Relaxed structures from a DFT study of SiI3 adsorbed on Si-terminated hexagonal MoSi2(10-11)

They can include metastable forms and reference structures, such as a clean host or a free molecule. Learned potentials proposed many of the starting structures, and made any amorphous part.

A slab (I3Mo18Si43), relaxed in rev-vdW-DF2 with the first 27 atoms held:
64
Lattice="10.3614 0 0 -1.1248 10.3002 0 0 0 22.5" pbc="T T F"
Si 4.466 0.665 6
Si 9.451 2.389 6.018
Si 7.545 4.098 6
Si 2.169 5.822 6.018
Si 0.262 7.532 6
Si 5.248 9.255 6.018
Si 1.502 1.751 6.596
Si 4.58 5.184 6.596
Si 7.659 8.617 6.596
Si 7.383 1.099 7.139
Mo 5.476 2.832 7.148
Si 0.1 4.532 7.139
Mo 8.555 6.265 7.148
Si 3.179 7.965 7.139
Mo 1.273 9.699 7.148
Mo 9.818 0.487 7.717
Mo 2.536 3.92 7.717
Mo 5.614 7.354 7.717
Si 3.408 1.566 8.296
Mo 8.417 3.292 8.287
Si 6.487 4.999 8.296
Mo 1.134 6.726 8.287
Si -0.796 8.433 8.296
Mo 4.213 10.159 8.287
Si 0.491 2.657 8.839
Si 3.57 6.09 8.839
Si 6.649 9.524 8.839
Si 1.381 0.365 9.397
Si 6.363 2.101 9.421
Si 4.467 3.798 9.364
Si 9.455 5.536 9.416
Si 7.558 7.237 9.358
Si 2.139 8.979 9.421
Si 4.529 8.34 10.014
Si 8.768 1.47 10.083
Si 1.494 4.903 10.07
Mo 2.343 2.554 10.475
Mo 5.432 5.992 10.476
Mo 8.517 9.399 10.543
Si 4.269 0.836 10.59
Si 7.349 4.249 10.559
Si 0.061 7.708 10.692
Mo 6.697 0.204 11.135
Mo 2.527 7.059 11.112
Mo 9.781 3.616 11.179
Mo 5.253 3.067 11.602
Mo 8.286 6.437 11.585
Mo 1.141 9.946 11.648
Si 6.311 8.121 11.748
Si 0.317 1.253 11.831
Si 3.365 4.71 11.839
Si 7.634 2.455 12.249
Si 3.54 9.229 12.193
Si 0.366 5.786 12.265
Si 8.673 0.156 12.817
Si 3.257 1.803 12.821
Si 1.463 3.421 12.836
Si 6.27 5.151 12.825
Si 4.521 6.86 12.846
Si 8.38 8.316 13.081
I 0.465 9.122 14.352
Si 0.627 6.432 14.534
I 2.719 6.102 15.844
I 9.115 5.829 16.06

A slab (I3Mo18Si43), relaxed in rev-vdW-DF2 with the first 27 atoms held:
64
Lattice="10.3614 0 0 -1.1248 10.3002 0 0 0 22.5" pbc="T T F"
Si 4.466 0.665 6
Si 9.451 2.389 6.018
Si 7.545 4.098 6
Si 2.169 5.822 6.018
Si 0.262 7.532 6
Si 5.248 9.255 6.018
Si 1.502 1.751 6.596
Si 4.58 5.184 6.596
Si 7.659 8.617 6.596
Si 7.383 1.099 7.139
Mo 5.476 2.832 7.148
Si 0.1 4.532 7.139
Mo 8.555 6.265 7.148
Si 3.179 7.965 7.139
Mo 1.273 9.699 7.148
Mo 9.818 0.487 7.717
Mo 2.536 3.92 7.717
Mo 5.614 7.354 7.717
Si 3.408 1.566 8.296
Mo 8.417 3.292 8.287
Si 6.487 4.999 8.296
Mo 1.134 6.726 8.287
Si -0.796 8.433 8.296
Mo 4.213 10.159 8.287
Si 0.491 2.657 8.839
Si 3.57 6.09 8.839
Si 6.649 9.524 8.839
Si 1.391 0.372 9.373
Si 6.363 2.112 9.434
Si 4.469 3.808 9.369
Si 9.437 5.541 9.428
Si 7.545 7.234 9.377
Si 2.159 8.971 9.435
Si 8.765 1.48 10.089
Si 1.482 4.917 10.085
Si 4.562 8.351 10.086
Mo 2.339 2.559 10.474
Mo 5.42 5.996 10.461
Mo 8.498 9.42 10.469
Si 4.266 0.85 10.591
Si 7.348 4.247 10.626
Si 0.07 7.712 10.599
Mo 6.7 0.195 11.163
Mo 9.794 3.635 11.162
Mo 2.505 7.06 11.19
Mo 5.254 3.065 11.6
Mo 8.332 6.481 11.621
Mo 1.046 9.93 11.622
Si 0.3 1.286 11.827
Si 3.398 4.713 11.817
Si 6.468 8.143 11.84
Si 0.381 5.838 12.231
Si 3.455 9.302 12.236
Si 7.652 2.389 12.388
Si 3.246 1.75 12.842
Si 1.483 3.44 12.823
Si 6.277 5.161 12.814
Si 4.577 6.884 12.826
Si 9.373 8.604 12.835
Si 7.626 10.286 12.799
Si 7.869 2.375 14.802
I 6.402 0.54 15.663
I -0.214 2.042 15.765
I 7.048 4.461 15.932

A slab (I3Mo18Si43), relaxed in rev-vdW-DF2 with the first 27 atoms held:
64
Lattice="10.3614 0 0 -1.1248 10.3002 0 0 0 22.5" pbc="T T F"
Si 4.466 0.665 6
Si 9.451 2.389 6.018
Si 7.545 4.098 6
Si 2.169 5.822 6.018
Si 0.262 7.532 6
Si 5.248 9.255 6.018
Si 1.502 1.751 6.596
Si 4.58 5.184 6.596
Si 7.659 8.617 6.596
Si 7.383 1.099 7.139
Mo 5.476 2.832 7.148
Si 0.1 4.532 7.139
Mo 8.555 6.265 7.148
Si 3.179 7.965 7.139
Mo 1.273 9.699 7.148
Mo 9.818 0.487 7.717
Mo 2.536 3.92 7.717
Mo 5.614 7.354 7.717
Si 3.408 1.566 8.296
Mo 8.417 3.292 8.287
Si 6.487 4.999 8.296
Mo 1.134 6.726 8.287
Si -0.796 8.433 8.296
Mo 4.213 10.159 8.287
Si 0.491 2.657 8.839
Si 3.57 6.09 8.839
Si 6.649 9.524 8.839
Si 1.383 0.369 9.388
Si 6.358 2.1 9.416
Si 4.468 3.802 9.36
Si 9.459 5.539 9.415
Si 7.556 7.237 9.368
Si 2.141 8.975 9.438
Si 4.544 8.338 10.035
Si 8.767 1.47 10.074
Si 1.49 4.918 10.08
Mo 2.345 2.565 10.459
Mo 5.443 5.99 10.469
Mo 8.504 9.4 10.541
Si 4.262 0.822 10.608
Si 7.354 4.246 10.557
Si 0.063 7.726 10.655
Mo 6.702 0.206 11.127
Mo 9.782 3.627 11.175
Mo 2.516 7.051 11.18
Mo 5.254 3.058 11.594
Mo 8.304 6.429 11.606
Mo 1.108 9.973 11.636
Si 0.299 1.272 11.822
Si 3.385 4.698 11.833
Si 6.344 8.14 11.804
Si 7.635 2.437 12.233
Si 0.383 5.807 12.215
Si 3.518 9.244 12.302
Si 8.683 0.147 12.812
Si 3.25 1.829 12.789
Si 1.456 3.433 12.83
Si 6.285 5.126 12.817
Si 4.565 6.821 12.828
Si 8.513 8.335 13.071
I 0.572 9.172 14.441
Si 3.256 9.345 14.696
I 4.987 1.144 15.888
I 3.908 7.487 16.244

A slab (I3Mo18Si43), relaxed in rev-vdW-DF2 with the first 27 atoms held:
64
Lattice="10.3614 0 0 -1.1248 10.3002 0 0 0 22.5" pbc="T T F"
Si 4.466 0.665 6
Si 9.451 2.389 6.018
Si 7.545 4.098 6
Si 2.169 5.822 6.018
Si 0.262 7.532 6
Si 5.248 9.255 6.018
Si 1.502 1.751 6.596
Si 4.58 5.184 6.596
Si 7.659 8.617 6.596
Si 7.383 1.099 7.139
Mo 5.476 2.832 7.148
Si 0.1 4.532 7.139
Mo 8.555 6.265 7.148
Si 3.179 7.965 7.139
Mo 1.273 9.699 7.148
Mo 9.818 0.487 7.717
Mo 2.536 3.92 7.717
Mo 5.614 7.354 7.717
Si 3.408 1.566 8.296
Mo 8.417 3.292 8.287
Si 6.487 4.999 8.296
Mo 1.134 6.726 8.287
Si -0.796 8.433 8.296
Mo 4.213 10.159 8.287
Si 0.491 2.657 8.839
Si 3.57 6.09 8.839
Si 6.649 9.524 8.839
Si 1.387 0.371 9.379
Si 6.366 2.118 9.418
Si 4.465 3.807 9.376
Si 9.439 5.519 9.425
Si 7.547 7.237 9.383
Si 2.171 8.975 9.428
Si 8.767 1.479 10.069
Si 1.491 4.911 10.086
Si 4.564 8.335 10.07
Mo 2.347 2.558 10.476
Mo 5.421 5.986 10.478
Si 0.096 7.676 10.519
Mo 8.488 9.41 10.544
Si 4.263 0.842 10.581
Si 7.359 4.262 10.592
Mo 6.671 0.207 11.116
Mo 9.79 3.618 11.186
Mo 2.512 7.055 11.191
Mo 5.266 3.05 11.608
Mo 8.347 6.468 11.617
Mo 1.073 9.913 11.617
Si 0.323 1.267 11.84
Si 3.401 4.706 11.836
Si 6.439 8.128 11.835
Si 0.397 5.82 12.236
Si 3.484 9.278 12.22
Si 7.652 2.387 12.253
Si 8.647 0.106 12.73
Si -0.721 8.417 12.733
Si 3.245 1.741 12.83
Si 1.493 3.429 12.838
Si 6.3 5.155 12.821
Si 4.595 6.881 12.849
Si 7.31 9.974 15.054
I 4.89 10.174 15.606
I 9.631 1.582 16.091
I 8.163 7.877 16.064

A slab (I3Mo18Si43), relaxed in rev-vdW-DF2 with the first 27 atoms held:
64
Lattice="10.3614 0 0 -1.1248 10.3002 0 0 0 22.5" pbc="T T F"
Si 4.466 0.665 6
Si 9.451 2.389 6.018
Si 7.545 4.098 6
Si 2.169 5.822 6.018
Si 0.262 7.532 6
Si 5.248 9.255 6.018
Si 1.502 1.751 6.596
Si 4.58 5.184 6.596
Si 7.659 8.617 6.596
Si 7.383 1.099 7.139
Mo 5.476 2.832 7.148
Si 0.1 4.532 7.139
Mo 8.555 6.265 7.148
Si 3.179 7.965 7.139
Mo 1.273 9.699 7.148
Mo 9.818 0.487 7.717
Mo 2.536 3.92 7.717
Mo 5.614 7.354 7.717
Si 3.408 1.566 8.296
Mo 8.417 3.292 8.287
Si 6.487 4.999 8.296
Mo 1.134 6.726 8.287
Si -0.796 8.433 8.296
Mo 4.213 10.159 8.287
Si 0.491 2.657 8.839
Si 3.57 6.09 8.839
Si 6.649 9.524 8.839
Si 1.394 0.366 9.37
Si 6.343 2.103 9.446
Si 4.464 3.8 9.378
Si 9.447 5.537 9.406
Si 7.548 7.237 9.365
Si 2.179 8.974 9.415
Si 8.74 1.468 10.046
Si 1.495 4.896 10.055
Si 4.575 8.353 10.075
Mo 2.362 2.537 10.532
Mo 5.433 5.99 10.464
Si 0.076 7.673 10.528
Mo 8.482 9.417 10.509
Si 7.347 4.284 10.552
Si 4.269 0.863 10.671
Mo 9.781 3.636 11.104
Mo 2.506 7.042 11.157
Mo 6.727 0.205 11.326
Mo 5.311 3.123 11.635
Mo 8.351 6.468 11.594
Mo 1.03 9.857 11.609
Si 0.179 1.288 11.788
Si 3.348 4.691 11.821
Si 6.449 8.082 11.805
Si 7.733 2.551 12.245
Si 0.379 5.85 12.219
Si 3.424 9.185 12.207
Si 1.353 3.556 12.824
Si 6.329 5.245 12.816
Si 4.533 6.863 12.83
Si -0.854 8.43 12.786
Si 7.884 10.184 12.933
Si 2.392 1.496 13.031
Si 6.797 0.325 13.846
I 4.505 2.344 14.322
I 7.994 2.325 15.17
I 4.982 9.078 15.708
